At the r2SCAN+rVV10 level, ScMoSbO6 [P-6m2] shows a formation energy of -2.19 eV/atom.
According to r2SCAN+rVV10, SnSb2Se3S [No. 6] has a formation energy of -0.35 eV/atom.